First-principles data

| Compound | Symmetry | Case | Functional | Remark | Migration barrier for diffusion along [001] (without zero-point energy) [eV] | Migration barrier for diffusion along [001] (with zero-point energy from r2SCAN) [eV] |
|---|---|---|---|---|---|---|
| tetragonal Ta | P4$_{2}$/mnm | migration of the hydrogen interstitial | r2SCAN+rVV10 on rescaled r2SCAN geometries | the same calculation in r2SCAN missed its lab check on activation energies | 0.50 | 0.48 |